Formula & Symmetry & System & Functional & Result \\
\hline
Ga$_2$Al$_2$N$_3$As & Cm & (010) slab, 5.1 Å slab & DFT-PBE & surface energy 0.7 J/m2 \\
Ba1 Hf2 O6 Sr1 & Imm2 & - & MACE-MPA-0 (machine-learned potential) & energy of formation -3.5 eV/atom \\